We ran HSE06-D3(BJ)//r²SCAN+rVV10 with a CCSD(T) cluster correction on the reaction H2S → SH* + H* (dissociative adsorption) on (0001)-oriented SiO<sub>2</sub> in the α-quartz phase with an uncovered, siloxane-bridged surface (simulation box cross-sectional area: 1.44 nm2) (remark: r2SCAN+rVV10 missed its lab check on barriers; may be largely strain; the products lie above the transition state; the saddle covers only part of the step; the saddle may be that of another motion) and found that its activation barrier (from the adsorbed state) is 2.45 eV and its transition-state energy (relative to the separated reactants) is 2.24 eV.
When the etch step (*Ge)(*Si)SiF2 + HF(g) → (*Si)SiF3 + *GeH (HF breaking the Si-Ge back bond; once the site has reacted with 1 F2; Ge in place of one of the site's Si neighbours) on (2×1)-reconstructed Si(100) carrying one F on every dimer atom (periodic surface cell, 1.18 nm² in area) is calculated with rev-vdW-DF2//r²SCAN+rVV10 (remark: r2SCAN+rVV10 missed its lab check on barriers), the activation barrier (from the adsorbed state) is 1.30 eV, the transition-state energy (relative to the separated reactants) is 1.02 eV, the reverse barrier is 1.99 eV and the overall barrier (largest rise from any state to a later one) is 1.30 eV.